DFT results

the Bethe-Salpeter equation (on r2SCAN's bands) run on AlNaKCsH2F4 in I-4m2 finished: BSE binding energy of the lowest singlet exciton = 1.489 eV, energy of the first bright exciton relative to the lowest singlet exciton = 0.000 meV, E(first non-dark singlet) − E(S1) = 0.000 meV, total oscillator strength f_tot of the first bright exciton = 4.70 per nm³, polarization-maximized oscillator strength of the lowest bright excitonic transition = 14.1 per nm³, ΔEST = 972.9 meV
DFT (r2SCAN) run on PdBa2(1 1 1) surface in Fd-3m finished: surface energy σ = 0.36 J m⁻²
r2SCAN+U run on TaMoO4 in P2/c finished: atomic volume = 11.9 A^3/atom
r2SCAN+U run on Cu12SrBaO8 in P3_121 finished: atomic volume = 15.4 A^3/atom
DFT-PBEsol run on Bi4Ni2Mn5 in F-43m finished: lowest principal resistivity ρ_min at 300 K (phonon scattering only) = 111.32 μΩ cm, mean current spin polarization ⟨P⟩ (e-ph scattering only) = 79 %, magnitude of the mean phonon-limited current spin polarization = 79 %, highest spin polarisation of the phonon-limited conductivity along any direction = 79 %
DFT (r2SCAN) run on Hf6Li2CON6 in Fm-3m finished: atomic volume = 11.2 A^3/atom
a model fitted to full electron-phonon transport (PBEsol, on bands fitted to HSE06's, with spin-orbit coupling) run on chalcopyrite GaInP2, carriers: holes finished: peak directionally averaged thermoelectric power factor for holes, predicted by a model fit to full matrix elements = 24 μW/(cm K²)
r2SCAN+rVV10 run on ZnGe4P2 in I4_1/amd finished: total magnetic moment per atom = 0.00 μB/atom